Simulation summary

compound	symmetry	system	theory	remark	substitution energy [eV]
ZrHg	P4/mmm	point defect Hf_Zr, 1 in 16	r2SCAN meta-GGA	-	0.31
Ca5Ga2Al	Fmmm	point defect Zn_Ga, 1 in 8	PET-MAD-S 1.6 (machine-learned potential)	-	0.62
anti-CdI2-type dititanium monoxide	-	point defect Bi_Ti, 1 in 18	PET-MAD-S 1.6 (machine-learned potential)	-	3.03
AgIn2AsS2	I-4m2	point defect Se_As, 1 in 5	HSE06 hybrid DFT	doubtful: it includes the strain energy of another functional's geometry	0.27
Zr5Pb3Te	P6_3/mcm	point defect Ta_Zr (8-fold site), 1 in 20	PET-MAD-S 1.6 (machine-learned potential)	-	1.77
Ti4N	Cmmm	point defect As_N, 1 in 6	DFT (PBEsol)	-	4.51
ZrAgZn2	P4/mmm	point defect Na_Zr, 1 in 8	r2SCAN meta-GGA	-	1.53
cubic perovskite BaMoO3	Pm-3m	As substituting for O, 1 in 24	MS1	doubtful: it includes the strain energy of another functional's geometry	6.94
Hf2AsP	R-3m	point defect W_Hf, 1 in 32	r2SCAN meta-GGA	-	3.08
Ni7Au2	P-31m	point defect Fe_Ni (next to 6 Au and 6 Ni), 1 in 21	HSE06 hybrid DFT	doubtful: it includes the strain energy of another functional's geometry	-0.06
Ga5Al3P8	Cm	point defect S_P (site 4 of 8), 1 in 16	DFT-LDA	doubtful: it includes the strain energy of another functional's geometry	0.16
NbPd6Cu	P4/mmm	Co substituting for Cu, 1 in 4	r2SCAN meta-GGA	-	0.32
trigonal GST147	-	point defect Pd_Ge, 1 in 4	rVV10	-	0.31
Mg2Ir5ZnB2	P4/mbm	point defect Cu_Ir (14-fold site), 1 in 20	PET-OMat-S (machine-learned potential)	-	0.35
rock salt scandium monosulphide	Fm-3m	point defect O_S, 1 in 16	HSE06 hybrid DFT	-	-0.71
spinel Mg2VO4	-	point defect Li_V, 1 in 4	DFT (PBEsol)	-	2.10
TiMo2Al	F-43m	point defect Ga_Al, 1 in 16	HSE06 hybrid DFT	-	0.09
Sr2RuZnO6	C2/m	point defect Na_Sr, 1 in 8	DFT (PBEsol)	doubtful: two programs disagree under PBEsol	3.99
RbCu2VS4	Ama2	point defect Te_S (next to 2 Cu and 1 V), 1 in 16	HSE06 hybrid DFT	-	0.90
Ba2SrIn2As4	P-1	point defect Sb_As (3-fold site), 1 in 16	PBEsol+D3(BJ)	doubtful: it includes the strain energy of another functional's geometry	0.40
SrPdBi2O6	R3	point defect Pt_Pd, 1 in 4	r²SCAN+D3(BJ)-ATM	doubtful: the cells may differ in a second way, such as a distortion that only some of them made, so their differences needn't come from the stated change	-0.60
scheelite zirconium orthogermanate	-	point defect Ni_Zr, 1 in 4	r2SCAN meta-GGA	-	11.81
LaNbSi3	P6_3/mmc	point defect Sr_La, 1 in 6	r2SCAN meta-GGA	-	1.22
V3Al	P4/mmm	point defect Ti_V (9-fold site), 1 in 24	r2SCAN meta-GGA	-	-0.12
TiMo2Mn	F-43m	point defect Fe_Mn, 1 in 8	HSE06 hybrid DFT	-	-0.71
In8PAs3Sb4	Cm	point defect Ge_Sb (site 2 of 4), 1 in 12	DFT (PBEsol)	-	0.55
SnGeSi4N8	Pm	point defect Al_Si (site 3 of 4), 1 in 8	MACE-MPA-0 (machine-learned potential)	-	0.87
hexagonal germanium(IV) oxide	-	point defect Zn_Ge, 1 in 9	DFT-LDA	doubtful: it includes the strain energy of another functional's geometry	5.42
3C-metallic silver	-	point defect W_Ag, 1 in 27	DFT (PBEsol)	doubtful	3.64
Sc5Ru4Rh	P4/mmm	Zr substituting for Sc (site 2 of 3), 1 in 20	r2SCAN meta-GGA	-	-0.63
Ca2Ru2O7	I4_1/amd	point defect Ga_Ca, 1 in 8	HSE06 hybrid DFT	doubtful: it includes the strain energy of another functional's geometry	0.47
dimagnesium silicate	Fd-3m	point defect Ir_Si, 1 in 4	r²SCAN+rVV10	-	10.09